Simulation summary

* Mo2Se2TeS, sheet: CHGNet 0.3.0 (machine-learned potential) lowest zone-center optical phonon frequency (negative if imaginary) 50.99 1/cm